Task: estimate the r2SCAN+rVV10 result for TlCd3O(OH)4F3 (P1).
Answer: energy of formation -1.51 eV per atom

Task: estimate the r2SCAN meta-GGA result for ZrB8 (I4/mmm).
Answer: energy of formation -0.06 eV per atom

Task: estimate the r2SCAN meta-GGA result for Cu3MoO6 (Ia-3).
Answer: energy of formation -1.20 eV per atom

Q: What does r2SCAN+rVV10 give for AuS (C2/m) (spin polarisation off)?
A: The energy of formation is -0.09 eV per atom.

Q: What does r2SCAN meta-GGA give for CaPt3P2F2 (C2/m)?
A: The energy of formation is -1.84 eV per atom.

Task: estimate the r2SCANh result for MnVO3 (P-1).
Answer: energy of formation -2.50 eV per atom

Q: What does r2SCAN meta-GGA give for HfNiH3 (Cmcm)?
A: The energy of formation is -0.43 eV per atom.

Q: What does r2SCAN meta-GGA give for Sr3WTe5 (I4/mcm)?
A: The energy of formation is -1.05 eV per atom.

Q: What does r2SCAN meta-GGA give for Nb4Mo9N14 (P63/m)?
A: The energy of formation is -0.76 eV per atom.

Task: estimate the r2SCAN meta-GGA result for MgNi4Al6SiO16 (I-42d).
Answer: energy of formation -2.65 eV per atom

Task: estimate the r2SCAN+rVV10 result for Ge3SiTe5 (P-3).
Answer: energy of formation -0.07 eV per atom

Q: What does r2SCAN+rVV10 give for Sc2Sn3N4 (P3m1)?
A: The energy of formation is -0.96 eV per atom.

Q: What does r2SCAN+U give for Li2V3O5 (P42/m)?
A: The energy of formation is -2.37 eV per atom.

Q: What does r2SCAN meta-GGA give for Fe4Ni2Pt (P4/mmm)?
A: The energy of formation is 0.03 eV per atom.

Q: What does r2SCAN meta-GGA give for Fe2RuAl3 (P4/mmm)?
A: The energy of formation is -0.39 eV per atom.

Q: What does r2SCAN+U give for Co2VO5 (C2/c)?
A: The energy of formation is -1.70 eV per atom.

Task: estimate the DFT (PBEsol) result for Ti2Zn3Si (Fmmm).
Answer: energy of formation -0.39 eV per atom

Q: What does r2SCAN meta-GGA give for Ag3B2 (P-1)?
A: The energy of formation is 0.10 eV per atom.

Task: estimate the r2SCAN+U result for Cs4MnW4Tc3O18F6 (P1).
Answer: energy of formation -2.31 eV per atom

Q: What does r2SCAN meta-GGA give for Cu4ZrO4 (P21/c)?
A: The energy of formation is -1.53 eV per atom.

Task: estimate the r2SCAN meta-GGA result for TiB4 (P63/mmc).
Answer: energy of formation -0.34 eV per atom

Q: What does r2SCAN meta-GGA give for Fe3PtAl3Si (R3)?
A: The energy of formation is -0.39 eV per atom.

Task: estimate the r2SCAN+U result for Cr2GeO6 (P42/mnm).
Answer: energy of formation -1.99 eV per atom

Q: What does r2SCAN+rVV10 give for Mn3SiSe5 (C2/m)?
A: The energy of formation is -0.74 eV per atom.

Task: estimate the r2SCAN meta-GGA result for V2CuSn (C2/m).
Answer: energy of formation -0.10 eV per atom

Task: estimate the r2SCAN+U result for Ni2ZrO4 (P21/c).
Answer: energy of formation -2.30 eV per atom

Task: estimate the r2SCAN meta-GGA result for SrMg2Pt (Cmcm).
Answer: energy of formation -0.64 eV per atom

Task: estimate the r2SCAN meta-GGA result for Fe2CuGe (P63/mmc).
Answer: energy of formation 0.22 eV per atom

Q: What does r2SCAN+rVV10 give for ZrNbTe5 (Cmcm) (spin polarisation off)?
A: The energy of formation is -0.67 eV per atom.

Q: What does r2SCAN+rVV10 give for Ag2ZnSnS3 (P1)?
A: The energy of formation is -0.44 eV per atom.

Q: What does r2SCAN+U give for YMnInO5 (Pnma)?
A: The energy of formation is -2.53 eV per atom.

Q: What does r2SCAN+U give for Cu2ZnNiO5 (Cmmm)?
A: The energy of formation is -0.82 eV per atom.